ScGaAl2O6 [Pm] | DFT-PBEsol | average Sc-site bond length (first coordination sphere): 2.037 Å